Ba5BeO66Ta24 [P1, #1]
functional: r2SCAN
volume: 13.3 Å³ per atom

(10-10) ordered Ge0.5Si0.5 surface [P-3m1, #164]
functional: r2SCAN
surface energy: 1.14 J/m²

Ge2Sr [P-3m1, #164]
functional: r2SCAN
net moment: 0.00 μB per atom

Co3Mg2Ni9P7 [P-6, #174]
functional: r2SCAN
volume: 11.7 Å³ per atom

Cs2MgI2Cl2 [I4/mmm]
functional: r2SCAN
bulk modulus: 16 GPa

HfO6V2 [C2/m, #12]
functional: HSE06
remark: the magnetic order is undecided
net moment: 0.22 μB per atom

Ba9Sn11O30 [P1]
functional: r2SCAN
binding energy of a hydrogen-like donor: 8.2 meV
orbital radius of a hydrogen-like donor: 41.3 Å
static permittivity that screens a point charge: 21.3

InNaO6Si2 clinopyroxene
functional: HSE06
computed least direct gap: 5.70 eV
density: 4.11 g/cm³
energy above competing phases: -13 meV/atom
experiment: density 4.13 g/cm³ (pyroxene, calculated from X-ray cell)